Computed values

crystal, space group, method, result
L12 VCo3, -, r2SCAN, site-projected magnetic moment of V -1.11 μ_B; site-projected magnetic moment of Co 1.13 μ_B
La2Pd4GaSn3, P-4m2, r2SCAN, V_zz(La) 3.08 ×10²¹ V/m²; EFG asymmetry parameter η at the La site 0.20; magnitude of the La quadrupole coupling constant 15.3 MHz; position of the highest-frequency peak in the lanthanum NQR spectrum 3.27 MHz; V_zz(Ga) -3.76 ×10²¹ V/m²; EFG asymmetry parameter η at the Ga site 0.00
C16H16, P-4n2, r2SCAN+rVV10 shifted to the HSE06 gap, ordinary refractive index at 589 nm 1.79; refractive index at 589 nm for light polarized along c 2.04
Na5I4Br, I4/mmm, r2SCAN+rVV10, mean Na Bader volume 10.1 Å³; mean I Bader volume 54.2 Å³; mean Br Bader volume 47.0 Å³